Calculated properties

harmonic transition-state theory on r2SCAN+rVV10//rev-vdW-DF2 predicts that the reaction Ru(Cp)* + O* → Ru(cyclo[CCHCHCHCH])* + OH* on Ru(0001) (remark: the same calculation in rev-vdW-DF2 missed its lab check on barriers) has a log10 of the forward rate constant in site⁻¹ s⁻¹ at 200 °C and unit coverages of -6.6, a log10 of the forward rate constant in site⁻¹ s⁻¹ at 300 °C and unit coverages of -3.4, a log10 of the forward rate constant in site⁻¹ s⁻¹ at 400 °C and unit coverages of -1.1 and a log₁₀(k_−1/s⁻¹), reverse step, per site with θ = 1 for each reacting adsorbate, T = 300 °C of 1.6. harmonic transition-state theory on optB88-vdW//rev-vdW-DF2 gives the reaction Si(CH3)2(N(CH3)2)* → N(CH3)2* + Si(CH3)2* on Mo(110) (remark: the same calculation in rev-vdW-DF2 missed its lab check on barriers) a 200 °C forward rate constant, log10(k/s⁻¹) of 6.3, a 300 °C forward rate constant, log10(k/s⁻¹) of 7.6, a 400 °C forward rate constant, log10(k/s⁻¹) of 8.5 and a log₁₀(k_−1/s⁻¹), reverse step, per site with θ = 1 for each reacting adsorbate, T = 300 °C of 5.6.